Ca2Zn2In in #127, neutral O interstitial defect, pure-element reservoirs, 30-atom supercell by MACE-MPA-0 (machine-learned potential) (remark: doubtful: a label or description may not fit the structure that was computed) => formation energy -3.68 eV
ordered MnCoSi0.5Ge0.5 (11-20) surface in #187, 6.0 Å thick by GGA-PBEsol => surface energy σ 2.19 J/m2
GaAlS3 in #161 by r²SCAN => harmonic mean of the directional hole effective masses 0.634 m_e, highest Γ-point phonon frequency of the simulation cell 394.2 cm^-1
ordered Ti2ZnAl1.5Ga1.5 in #8 by HSE => volume per atom 15.4 Å³ per atom
FePd3Cu in Cmcm by r2SCAN+rVV10 => electronic density of states near the Fermi level (within about 0.2 eV) 0.454 states/eV per atom, spin polarization around the Fermi energy -41.10 %, maximum local spin moment 3.520 μB
Mg2AgGeTe4 in I-42m, Sb substituting for Ge, 1 in 5 by r²SCAN => unit-cell parameter a 6.531 Å, lattice parameter c 12.67 Å, average bond length at the dopant site (4 nearest neighbors) 2.974 Å, relative variation of the volume per atom 1.369 %
In3Al3As4Sb2 in #3, Zn on the In site (next to 2 As and 2 Sb), 1 out of 6 by PET-MAD-S 1.6 (machine-learned potential) => ΔE_sub 0.33 eV
Sc6Te4S in #12 by r2SCAN+SOC => volume per atom 25.1 Å³ per atom
WC-type NbN, Sn on the Nb site, 1 out of 18 by GGA-PBEsol => ΔE_sub 5.02 eV
ZnBi2F12, neutral F vacancy (site 3 of 6) in a sheet, 30-atom cell by r²SCAN (remark: doubtful) => M_tot per cell 1 μB
Fe3Al (10-10) surface in #194, 8.8 Å thick by BLYP => magnetization M 1.65 μB per atom
ordered Fe2Ga0.5Al2.5 in #123, Zn on the Ga site, 1 out of 4 by r²SCAN (remark: doubtful) => ΔE_sub -1.02 eV
TiTaWAl (110) surface in #99, 11.5 Å thick by optB88-vdW => electronic density of states near the Fermi level (within about 0.2 eV) 0.784 states/eV per atom
Al6P2As3Sb in #156, neutral Al vacancy (site 5 of 6), 48-atom host supercell by MS0 (remark: doubtful: the moment doesn't fit the electron count, so bands are partly filled on this k-mesh) => calculated widest band gap in the vicinity of the Fermi level 0.827 eV, calculated ε(lowest unoccupied) − ε(highest occupied) 0.000 eV
V2TiMoO8 (010) surface in #71, 9.8 Å thick by r²SCAN => electronic density of states near the Fermi level (within about 0.2 eV) 0.190 states/eV per atom, spin polarization around the Fermi energy 99.54 %, maximum local spin moment 1.591 μB
TiSnS4 in P21/c by r²SCAN => volume per atom 19.4 Å³ per atom